Computed values

crystal	symmetry	method	formation energy [eV/atom]
Ca3RuFe2O9	P-3m1	r2SCAN+rVV10	-2.2
C3Mo2W4	Cm, no. 8	r²SCAN	-0.1